Calculated properties

Crystal; Case; Theory; Remark; Result
Ti at the coincidence interface of Ir(111) with Al-terminated α-Al2O3(0001); one solute atom per 0.77 nm², matched at 3:1 surface cells, rotated by 30°, Al2O3 strained by -1.1% and -1.1%; DFT (PBEsol); "the same calculation in r2SCAN missed its lab check; an idealized interface, with no sites tried inside the Al2O3; the cell's two interfaces act on each other across the thin layer"; Rice-Wang change in the work of separation per solute atom (negative if embrittling) (solute on the Ir fracture surface) 0.10 eV
Hf at the Σ7 (321)[-111] symmetric tilt grain boundary in bcc Mo; one solute atom per 0.93 nm²; RPBE; only its sign in r2SCAN was checked against measurements; Rice-Wang change in the work of separation per solute atom (negative if embrittling) (solute left where the cleavage finds it) 0.15 eV
magnesium impurity at the CSL Σ5 (210)[001] symmetric tilt boundary in fcc aluminum; areal solute density 1/0.89 nm⁻²; r2SCAN meta-GGA; only its sign was checked against measurements; "Rice-Wang change in the work of separation per solute atom (negative if embrittling) (solute left where the cleavage finds it) 0.01 eV; change in the work of separation per area (solute left where the cleavage finds it) 0.00 J/m²"
scandium at the coincidence-lattice interface of molybdenum (110) with the aluminum-terminated (0001) face of α-phase Al2O3; area per solute 0.77 nm², supercell with 11:4 surface cells, rotation angle 7.1°, in-plane strains in Al2O3 of 2.4% and -3.9%; DFT (PBEsol); "the same calculation in r2SCAN missed its lab check; an idealized interface, with no sites tried inside the Al2O3; the cell's two interfaces act on each other across the thin layer"; Rice-Wang change in the work of separation per solute atom (negative if embrittling) (solute on the Mo fracture surface) 0.81 eV
Sn-doped Σ13 (31-40)[0001] symmetric tilt grain boundary in hcp Ru; areal solute density 1/0.83 nm⁻²; r2SCAN meta-GGA; "only its sign was checked against measurements; the host has moments that may be an artifact"; "Rice-Wang change in the work of separation per solute atom (negative if embrittling) (solute left where the cleavage finds it) -1.33 eV; change in the work of separation per area (solute left where the cleavage finds it) -0.26 J/m²"
Mn substituting for Si at the coincidence interface of Si-terminated NiSi2(111) with O-terminated α-quartz SiO2(0001); one solute atom per 0.88 nm², matched at 7:4 surface cells, rotated by 19.1°, SiO2 strained by 2.4% and 2.4%; r2SCAN meta-GGA; "this method missed its lab check; an idealized interface, with no sites tried inside the SiO2; the partner has distorted; the conductor would break within itself first; the bare oxygen-rich face may have a lower form"; "Rice-Wang change in the work of separation per solute atom (negative if embrittling) (solute on the NiSi2 fracture surface) -0.52 eV; change in the work of separation per area (solute on the NiSi2 fracture surface) -0.09 J/m²"
Al replacing Si at the coincidence heterointerface of the tetragonal polymorph of MoSi2, (110) face, and the N-terminated (111) face of TiN; area per solute 0.71 nm², supercell with 4:9 surface cells, rotation angle 0.1°, in-plane strains in TiN of 0.9% and 0.6%; r2SCAN meta-GGA; "this method missed its lab check; an idealized interface, with no sites tried inside the TiN; the fracture surfaces are metastable"; "Rice-Wang change in the work of separation per solute atom (negative if embrittling) (solute on the TiN fracture surface) -0.16 eV; change in the work of separation per area (solute on the TiN fracture surface) -0.04 J/m²"
P substituting for Ti at the coincidence interface of C54 TiSi2(001) with Ta-terminated WC-type TaN(0001); one solute atom per 1.38 nm², matched at 7:19 surface cells, rotated by 4.2°, TaN strained by -1.2% and -1.8%, with a the shortest axis and c the longest; RPBE; "the same calculation in r2SCAN missed its lab check; an idealized interface, with no sites tried inside the TaN; may depend strongly on the coverage; the conductor would break within itself first"; Rice-Wang change in the work of separation per solute atom (negative if embrittling) (solute on the TiSi2 fracture surface) -0.98 eV
C11b MoSi2 (114)[1-10] symmetric tilt grain boundary containing interstitial O; areal solute density 1/0.81 nm⁻²; RPBE; "not checked against measurements; the fracture surfaces are metastable"; Rice-Wang change in the work of separation per solute atom (negative if embrittling) (solute left where the cleavage finds it) -1.80 eV
CoSi2(111)/bilayer graphene coincidence interface with Si-terminated CoSi2, C on a Si site; area per solute 1.10 nm², commensurate at 3:7 surface cells, twist angle of 10.9°, in-plane strains of 0.1% and 0.1% in the graphene; r²SCAN+rVV10; "the same calculation in r2SCAN missed its lab check; an idealized interface, with no sites tried inside the graphene"; "Rice-Wang change in the work of separation per solute atom (negative if embrittling) (solute on the CoSi2 fracture surface) 0.06 eV; change in the work of separation per area (solute on the CoSi2 fracture surface) 0.01 J/m²"
Sn at the coincidence interface of Ru(0001) with O-terminated α-quartz SiO2(0001); one solute atom per 0.82 nm², matched at 13:4 surface cells, rotated by 13.9°, SiO2 strained by -0.9% and -0.9%; DFT (PBEsol); "the same calculation in r2SCAN missed its lab check; an idealized interface, with no sites tried inside the SiO2; the fracture surfaces are metastable; the bare oxygen-rich face may have a lower form"; Rice-Wang change in the work of separation per solute atom (negative if embrittling) (solute on the Ru fracture surface) -1.01 eV
As substituting for Si at the coincidence interface of tetragonal MoSi2(110) with N-terminated WC-type TaN(0001); one solute atom per 0.71 nm², matched at 4:9 surface cells, rotated by 0.1°, TaN strained by 2.8% and 2.5%; RPBE; "the same calculation in r2SCAN missed its lab check; an idealized interface, with no sites tried inside the TaN; the fracture surfaces are metastable"; Rice-Wang change in the work of separation per solute atom (negative if embrittling) (solute on the MoSi2 fracture surface) -1.26 eV
gallium at the coincidence-lattice interface of copper (111) with the nitrogen-terminated (111) face of TiN; area per solute 0.66 nm², supercell with 4:3 surface cells, rotation angle 30°, in-plane strains in TiN of -2.4% and -2.4%; RPBE; "the same calculation in r2SCAN missed its lab check; an idealized interface, with no sites tried inside the TiN"; Rice-Wang change in the work of separation per solute atom (negative if embrittling) (solute on the TiN fracture surface) -0.71 eV
P substituting for Si at the coincidence interface of tetragonal MoSi2(110) with O-terminated α-quartz SiO2(0001); area per solute 1.59 nm², supercell with 9:7 surface cells, rotation angle 19°, in-plane strains in SiO2 of 4.4% and 4%; RPBE; "the same calculation in r2SCAN missed its lab check; an idealized interface, with no sites tried inside the SiO2; the partner has distorted; the conductor would break within itself first; the fracture surfaces are metastable; the bare oxygen-rich face may have a lower form"; Rice-Wang change in the work of separation per solute atom (negative if embrittling) (solute on the MoSi2 fracture surface) -1.10 eV
Mg at the Mo/TaN coincidence phase boundary, (110) plane of Mo against the N-terminated (0001) plane of WC-type TaN; area per solute 1.05 nm², supercell with 15:14 surface cells, rotation angle 0.4°, in-plane strains in TaN of 1.4% and -0.7%; RPBE; "the same calculation in r2SCAN missed its lab check; an idealized interface, with no sites tried inside the TaN; the fracture surfaces are metastable"; Rice-Wang change in the work of separation per solute atom (negative if embrittling) (solute on the Mo fracture surface) -0.63 eV
Ta substitution for Cu at the (112)[1-10] symmetric tilt GB in CuAl2 (θ phase); areal solute density 1/0.83 nm⁻²; DFT (PBEsol); "not checked against measurements; may depend strongly on the coverage; the fracture surfaces are metastable"; Rice-Wang change in the work of separation per solute atom (negative if embrittling) (solute left where the cleavage finds it) 0.94 eV
Pt at the Σ5 (310)[001] symmetric tilt grain boundary in fcc Rh; one solute atom per 0.91 nm²; RPBE; only its sign in r2SCAN was checked against measurements; Rice-Wang change in the work of separation per solute atom (negative if embrittling) (solute left where the cleavage finds it) -0.14 eV
W on a Ni site at the Σ5 (210)[001] symmetric tilt grain boundary of CaF2-type NiSi2; areal solute density 1/1.30 nm⁻²; RPBE; "not checked against measurements; the cut leaves faces that lie above the crystal's plain ones"; Rice-Wang change in the work of separation per solute atom (negative if embrittling) (solute left where the cleavage finds it) 1.14 eV
Ag at the coincidence interface of Cu(111) with two sheets of 2H-MoS2; area per solute 1.04 nm², supercell with 19:12 surface cells, rotation angle 6.6°, in-plane strains in MoS2 of -0.2% and -0.2%; rev-vdW-DF2; "the same calculation in r2SCAN missed its lab check; an idealized interface, with no sites tried inside the MoS2"; Rice-Wang change in the work of separation per solute atom (negative if embrittling) (solute on the Cu fracture surface) -0.26 eV
N-site C at the (11-21) twin boundary in TaN (WC structure type); areal solute density 1/0.66 nm⁻²; RPBE; not checked against measurements; Rice-Wang change in the work of separation per solute atom (negative if embrittling) (solute at its most stable site on either fracture surface) -0.29 eV
Mg-for-Ti substitution at the (113) twin interface in TiSi2 with the C54 structure; solute coverage of one atom per 0.72 nm², a < b < c setting; r2SCAN meta-GGA; "not checked against measurements; the fracture surfaces are metastable"; "Rice-Wang change in the work of separation per solute atom (negative if embrittling) (solute left where the cleavage finds it) -0.81 eV; change in the work of separation per area (solute left where the cleavage finds it) -0.18 J/m²; free-surface segregation energy from a substitutional site in bulk TiSi2 (negative if bound) (solute left where the cleavage finds it) -2.18 eV"
Mg at the Σ5 (210)[001] symmetric tilt grain boundary in bcc W; one solute atom per 0.90 nm²; r2SCAN meta-GGA; only its sign was checked against measurements; "Rice-Wang change in the work of separation per solute atom (negative if embrittling) (solute left where the cleavage finds it) -0.67 eV; change in the work of separation per area (solute left where the cleavage finds it) -0.12 J/m²"
Fe at the Mo/β-Si3N4 coincidence phase boundary, (110) plane of Mo against (0001) plane of β-Si3N4; area per solute 1.05 nm², supercell with 15:2 surface cells, rotation angle 19.5°, in-plane strains in Si3N4 of 3.6% and 1.5%; r2SCAN meta-GGA; "this method missed its lab check; an idealized interface, with no sites tried inside the Si3N4; the fracture surfaces are metastable; the parted face has a broken bond, near which the guest sits; includes a transfer of charge that parted faces wouldn't have"; "Rice-Wang change in the work of separation per solute atom (negative if embrittling) (solute on the Si3N4 fracture surface) -0.97 eV; change in the work of separation per area (solute on the Si3N4 fracture surface) -0.15 J/m²"